DFT results

[r²SCAN+rVV10] MnRh5Cu2 in I4/mmm, #139, neutral Mn vacancy, 32-site supercell: DOS within ~0.4 eV of EF = 1.136 states/eV per atom, spin polarisation near the Fermi level = 25.47 %, total spin magnetic moment of the cell = 6.585 μ_B, largest on-site spin moment = 3.678 μ_B